Simulation summary

At the SevenNet-l3i5 (machine-learned potential) level, ZrWAlC in P-3m1, #164 (ordering with P3m1 symmetry, 0% of pairs unlike) shows a total-energy difference E − E(ordered P-6m2) of 52.30 meV atom⁻¹.
According to LAK, ScTaInC in P-3m1 (P3m1 order with 0% unlike pairs) (remark: doubtful: it includes the strain energy of another functional's geometry) has a total-energy difference E − E(ordered P-6m2) of 84.23 meV atom⁻¹.
At the GGA-PBE level, GeHfO4 in P63mc (P3m1 order with 100% unlike pairs) (remark: doubtful: it includes the strain energy of another functional's geometry) shows a total-energy difference E − E(ordered P-6m2) of -23.70 meV atom⁻¹.
According to r²SCAN, HfZr2N3 in P-3m1, #164 (remark: doubtful: it includes the strain energy of another functional's geometry) has a total-energy difference E − E(ordered P-6m2) of 1.106 meV atom⁻¹.
At the vdW-DF-C09 level, WSSe in P-3m1 (P-3m1 order with 0% unlike pairs) (remark: doubtful: it includes the strain energy of another functional's geometry) shows a total-energy difference E − E(ordered P-6m2) of 0.373 meV atom⁻¹.
At the SCAN level, CoAg in Fdd2 (remark: doubtful: it includes the strain energy of another functional's geometry) shows a total-energy difference E − E(ordered P-6m2) of -84.80 meV atom⁻¹.
According to optB86b-vdW, ordered NiSe0.25Te0.75 in P-3m1, #164 (ordering with P-3m1 symmetry, 50% of pairs unlike) (remark: doubtful: it includes the strain energy of another functional's geometry) has a total-energy difference E − E(ordered P-6m2) of -0.611 meV atom⁻¹.
At the LAK level, NiCu in Pmma, #51 (remark: doubtful: it includes the strain energy of another functional's geometry) shows a total-energy difference E − E(ordered P-6m2) of 23.45 meV atom⁻¹.
According to GGA-PBEsol, VMnAlC in P3m1, #156 (ordering with P3m1 symmetry, 17% of pairs unlike) (remark: doubtful: it includes the strain energy of another functional's geometry) has a total-energy difference E − E(ordered P-6m2) of -7.253 meV atom⁻¹.
According to PET-OMat-S (machine-learned potential), ordered W0.25Mo0.75N in P3m1, #156 (ordering with P3m1 symmetry, 6% of pairs unlike) has a total-energy difference E − E(ordered P-6m2) of -22.32 meV atom⁻¹.
According to GGA-PBE, Ni2HgSn in P6mm, #183 (remark: doubtful: it includes the strain energy of another functional's geometry) has a total-energy difference E − E(ordered P-6m2) of 8.895 meV atom⁻¹.
According to MACE-MPA-0+D3(BJ) (machine-learned potential), MoSSe in P-3m1, #164 has a total-energy difference E − E(ordered P-6m2) of 7.638 meV atom⁻¹.
According to PET-MAD-S 1.6 (machine-learned potential), LiPb in Fdd2, #43 has a total-energy difference E − E(ordered P-6m2) of 16.40 meV atom⁻¹.
At the GGA-PBE level, ordered MoS0.5Se1.5 in P-3m1, #164 (ordering with P-3m1 symmetry, 20% of pairs unlike) (remark: doubtful: it includes the strain energy of another functional's geometry) shows a total-energy difference E − E(ordered P-6m2) of -1.721 meV atom⁻¹.
At the MACE-MPA-0+D3(BJ) (machine-learned potential) level, ordered GaSe0.5S0.5 in P-3m1, #164 (ordering with P-3m1 symmetry, 17% of pairs unlike) shows a total-energy difference E − E(ordered P-6m2) of -3.049 meV atom⁻¹.
According to r²SCAN, HfAl in P4/mmm (remark: doubtful: it includes the strain energy of another functional's geometry) has a total-energy difference E − E(ordered P-6m2) of -190.9 meV atom⁻¹.